First-principles data

Calculations on Sr2Mg2SiGa (P21/m) with PET-OMAD-S (machine-learned potential) yield a bulk modulus K of 35 GPa.
With SevenNet-l3i5 (machine-learned potential), we obtain for TiFeAl (I4mm) (remark: doubtful: it relaxed to a cell whose proportions differ from the given one's by over 8%) a bulk modulus K of 150 GPa.